First-principles data

WVS2Se2, two-dimensional crystal / revPBE (remark: doubtful) / work function 5.24 eV
SnGeS3Se [Ima2], on the lattice of SnPtS3Se / PBEsol (remark: doubtful: the gap is so narrow that the bands may be crossed or inverted) / calculated band gap 0.14 eV
W2MoO9 [Cmmm] / RPBE (remark: doubtful: it includes the strain energy of another functional's geometry) / formation energy -1.87 eV/atom
WHfS3Se [P3m1], on the lattice of WTiS3Se / PBE / density of states within about 0.2 eV of the Fermi level 0.230 states/eV per atom
NbSe2F [P4/mmm] / r2SCAN (remark: doubtful: it includes the strain energy of another functional's geometry) / energy relative to the Amm2 structure -17.22 meV/atom
CuAu-ordered In0.5Ga0.5P [P-4m2, #115], +2% biaxial strain in the (001) plane / PBE / calculated smallest direct gap 0.668 eV; vs observed: unstrained In0.5Ga0.5P (alloy, F-43m): band gap = 1.85 eV (direct)
ordered Sn0.6Si0.4 [Cm, #8], -1% biaxial strain in the (001) plane / PBEsol / volume 27.9 Å³/atom
V2SbPSe6, two-dimensional crystal / PBE / calculated band gap 0.00 eV